First-principles data

| Formula | Case | Method | Average Bader charge, before surface modification, on surface Al atoms that receive 2 added Cl [e] | Average Bader charge on surface Al atoms with 2 added Cl, after surface modification [e] | Starting mean length of the surviving Al–N back bonds at surface Al to which 2 added Cl will be bonded [Å] | Mean Al–N back-bond length after modification, intact back bonds of surface Al bonded to 2 added Cl [Å] |
|---|---|---|---|---|---|---|
| AlN(10-10) from a bare start, with 3.2 N per nm² substituted, each by 3 Cl | surface unit cell of 0.93 nm² | r²SCAN+rVV10 | 2.45 | 2.49 | 1.843 | 1.943 |